DFT results

crystal; symmetry; system; functional; remark; substitutional energy [eV]
Ba2WO5; Pnma; Pb substituting for W (PbW), site fraction 1/4; optB88-vdW; doubtful: it includes the strain energy of another functional's geometry; 9.54
MoAs2; C2/m; Al substituting for Mo (AlMo), site fraction 1/12; MACE-MPA-0 (machine-learned potential); -; 1.48
BaPd2Al3; Cmcm; Au substituting for Pd (AuPd), site fraction 1/8; mBEEF; doubtful: it includes the strain energy of another functional's geometry; 0.44
Rh4Sn3As; Pm; Ni substituting for Rh (next to 1 As, 2 Rh and 5 Sn), 1 in 16; AM05; doubtful: it includes the strain energy of another functional's geometry; 0.44
monoclinic As2Te3; -; Y substituting for Te (YTe) (site 3 of 3), site fraction 1/18; r2SCAN+D3(BJ); doubtful; -2.24
TiW2; Fd-3m; Zr substituting for Ti (ZrTi), site fraction 1/8; MACE-MPA-0 (machine-learned potential); -; -0.64
MgZn5S3Se3; Cm; Au substituting for Zn (AuZn) (site 4 of 5), site fraction 1/15; WC; doubtful: it includes the strain energy of another functional's geometry; 2.36
MgPt2Ga; P4/mmm; Ni substituting for Pt, 1 in 16; HSE; -; 1.12
Mn5Si3-type Y5Si3; -; Zr substituting for Y (ZrY) (8-fold site), site fraction 1/20; r²SCAN; -; 0.32
YScN2; P2/m; O substituting for N (ON) (site 2 of 4), site fraction 1/12; MACE-MPA-0 (machine-learned potential); -; -3.51
Sr2CaO3; Fddd; Sc substituting for Ca, 1 in 4; BLYP; doubtful: it includes the strain energy of another functional's geometry; 0.97
4H-Ge; P63/mmc; Cl substituting for Ge (site 2 of 2), 1 in 72; LDA; doubtful: it includes the strain energy of another functional's geometry; 1.22
Cd3Zn5S4Te4; P3m1; Bi substituting for Te (BiTe) (site 4 of 4), site fraction 1/12; GGA-PBEsol; -; 1.56
hexagonal InGaO3; P63/mmc; Cu substituting for Ga, 1 in 6; GGA-PBEsol; doubtful: two programs disagree under PBEsol; 4.11
AgInGa2; P4/mmm; Zn substituting for Ag (ZnAg), site fraction 1/8; GGA-PBEsol; doubtful; 0.14
RbAlPH; P63mc; Sn substituting for P (SnP), site fraction 1/18; GGA-PBEsol; -; 2.45